Computed values

When SnCdS2 (space group R-3m) is calculated with PET-OMat-S (machine-learned potential), the volume is 23 Å³/atom.
We ran LDA on a two-dimensional (2D) nanosheet of zirconium(IV) sulfide and found that its electron affinity is 5.5 eV.
When MoGeSi (space group I4mm) is calculated with AM05, the calculated band gap is 0.0 eV.
We ran PBEsol+D3(BJ) on a sheet of Tl2O (two layers, turned 180°, Tl over a deeper Tl) and found that its binding energy of the two layers is 0.691 J/m².